Computed values

formula  space group  case  method  volumetric strain [%]
KLaHf2O6  No. 123  at 1.5 GPa  GGA-PBEsol  -0.818
Zn3S2Se  No. 156  at 1.5 GPa  GGA-PBEsol  -1.919
YPbPI2  No. 187  at 6 GPa  PBE+D3(BJ)  -18.53
CdHgZn2S4  No. 156  at 2 GPa  GGA-PBE  -3.177
Pb3HgSnS5  No. 107  at 2 GPa  GGA-PBEsol  -3.178
InTaO2  No. 166  at 5 GPa  GGA-PBEsol  -10.47
ScNbAs2  No. 187  at 10 GPa  GGA-PBEsol  -6.723
Ba2FeTaO6  P4/mmm  at 3 GPa  GGA-PBEsol  -2.089
Cu3Ag3Sn2  No. 99  at 5 GPa  GGA-PBE  -5.034
Zr2Fe2AsI  No. 160  at 5 GPa  GGA-PBE  -3.351
Fe8CuNi3  No. 164  at 4 GPa  GGA-PBEsol  -2.054
LiZnB2  P-6m2  at 4 GPa  GGA-PBE  -3.768
PbZn2PSb  P4mm  at 2 GPa  r²SCAN  -3.978
VNb3N4  No. 166  at 8 GPa  GGA-PBE  -2.452
TiCoCu2  No. 99  at 6 GPa  GGA-PBEsol  -3.145
WReS4  No. 187  at 4 GPa  rev-vdW-DF2  -6.857
MgLu2O4  No. 139  at 6 GPa  DFT-LDA  -2.986
ordered Ga0.5Al0.5P  No. 156  at 1 GPa  GGA-PBE  -1.212
Sr2IrO4  No. 139  at 3 GPa  GGA-PBE  -2.090
Pb2HfTiO6  P4/mmm  at 3 GPa  GGA-PBEsol  -1.564
4H-SiC  P63mc  at 10 GPa  GGA-PBEsol  -4.064
Ti3VO8  P-4m2  at 7.5 GPa  GGA-PBE  -4.165
LiCdH2  P4/mmm  at 10 GPa  r²SCAN  -14.77
MnCoNi6  R-3m  at 8 GPa  GGA-PBEsol  -3.545